PBEsol+SOC gives TiMnAs in P-62m (remark: doubtful: the run may have ended in a false, metastable or unconverged electronic or spin state) a net moment of 0.16 μB/atom.
MS-B86bl gives Sn2TeO5 in P-421c a calculated band gap of 1.18 eV.
mBJ predicts that Sr2LaTaO6 in R-3 (remark: doubtful) has a mean electron mass of 1.83 m_e.
DFT-HSE06 predicts that ScTiCu in P-62m (remark: doubtful: it includes the strain energy of another functional's geometry) has an energy of formation of -0.06 eV/atom.